First-principles data

At the DFT-PBEsol level, Ca<sub>3</sub>Au<sub>6</sub>Si<sub>2</sub>Ge<sub>4</sub> (space group Fmm2) shows a calculated band gap of 0.00 eV.
According to DFT-PBEsol, LaIn<sub>6</sub> (space group P4/nbm) has a calculated band gap of 0.00 eV.
At the DFT-PBEsol level, Sn2SiN4 (space group Imma) shows a calculated band gap of 0.80 eV.
At the HSEsol level, TbAgTe2 (space group P-421m) (remark: not the ground state; doubtful) shows a calculated band gap of 1.38 eV.
According to WC, YSc<sub>2</sub>Al (space group P4mm) has a calculated band gap of 0.00 eV.
According to hybrid DFT (HSE06), Mg<sub>3</sub>Gd (space group Fm-3m) (remark: not the ground state) has a calculated band gap of 0.00 eV.
According to HSE06+D3(BJ), a sheet of HfTaS3Se (space group Pm) (1 layer) has a calculated band gap of 0.00 eV.
At the hybrid DFT (HSE06) level, a thin film exposing the (100) face of RuRh<sub>8</sub> (about 8 Å thick ({110} on the underlying cubic axes)) shows a calculated band gap of 0.00 eV.
At the DFT-PBEsol level, YInSe<sub>3</sub> (010) (space group P2<sub>1</sub>/m) (8.3 Å film) shows a calculated band gap of 1.41 eV.
According to DFT (LDA), Pd<sub>4</sub>Au<sub>2</sub>Cu<sub>5</sub> (space group C2/m) has a calculated band gap of 0.00 eV.
At the vdW-DF3-opt2 level, CsAlTe2 (space group I4/mcm) shows a calculated band gap of 1.92 eV.
According to PBEsol+DMFT, Rb<sub>2</sub>P<sub>2</sub>MnS<sub>6</sub> (010) (space group P2<sub>1</sub>/c) (18.3 Å film) has a calculated band gap of 3.17 eV.